| crystal | functional | remark | bond-breaking enthalpy at 298 K [kJ/mol] |
|---|---|---|---|
| gas-phase reaction Hf(NMe2)4(OMe2) → Hf(NMe2)4 + Me2O | r²SCAN-D4//PBE0-D3(BJ) | not checked against measurements | 38.8 |